DFT results

GdScO₃(001) on top of CdTe(110); r2SCAN+rVV10 with HSE06 band edges (remark: 4f levels left out); valence band offset ΔE_v (positive if lower in CdTe) -1.85 eV; conduction band offset ΔE_c (positive if lower in CdTe) 3.14 eV